Calculated properties

r2SCAN ΔSCF on r2SCAN+rVV10 geometries run on amorphous SiO2 with 4.1 Si-CH3 per nm², surface Si atom (bonded to 3 O, and to F of the adsorbate; 1.2 Å below the adsorbate-free surface's top heavy atom) beside reacted hexafluorobutadiene (split into C5H3F5 (with CH3 from the slab, with no bond to the surface) and F (on Si)), coverage 0.69 per nm² (remark: its lab check passed, but had no case like this; one small patch, and a learned potential made the glass; other products may be lower) finished: core-level Si 2p3/2 binding energy (from the vacuum level of the adsorbate-free surface, calibrated to one measured line) = 108.71 eV, core-level Si 2p3/2 binding-energy shift (relative to the substrate's own line) = 0.62 eV, initial-state part of the Si 2p3/2 shift (relative to the substrate's own line) = 0.30 eV, final-state (screening) part of the Si 2p3/2 shift (relative to the substrate's own line) = 0.32 eV
HSE06 run on SiO2 on Si0.5Ge0.5(001) pseudomorphic to Si, O atom (bonded to 2 Si at 1.59 to 1.64 Å with an angle of 155°; 2.7 Å from the defect's centre; 0.3 Å into the amorphous SiO2 from the interface) at an O vacancy with added N (charge -1; 0.1 Å into the Si0.5Ge0.5 from the interface) in a stack (remark: one small model of the interface; the alloy is an ordered stand-in; includes a wider rearrangement of the stack; atoms move off their sites) finished: intrinsic-atomic-orbital (IAO) charge of O (ground state) = -0.92 e
DD-r2SCAN run on wurtzite zinc oxide [P63mc, #186], F-on-O substitution (F_O), minimum-energy configuration at every charge state (remark: not checked against measurements) finished: relaxation volume (charge +1, Fermi level at the valence band top) = 5.5 Å³, relaxation volume (charge +1, Fermi level at the conduction band bottom) = 8.0 Å³, slope of the formation energy with tensile biaxial strain in the (001) plane (charge +1, Fermi level at the valence band top) = -72 meV/%, slope of the formation energy with tensile strain under uniaxial stress along [100] (charge +1, Fermi level at the valence band top) = -20 meV/%
ωB97M-V/SMD//B3LYP-D4 run on the aqueous cleavage of the Si-Cl bond of SiH3-Cl by HF, 3 further explicit waters, etchant at 1 mol/L, associative path (remark: this method missed its lab check) finished: electronic energy of the reactant complex relative to the separated reactants = -16.3 kJ/mol, electronic energy of the first transition state relative to the separated reactants (Si-F forms and 2 H transfers) = -14.7 kJ/mol, electronic energy of the intermediate relative to the separated reactants (adduct) = -37.9 kJ/mol, electronic energy of the product complex relative to the separated reactants = -57.8 kJ/mol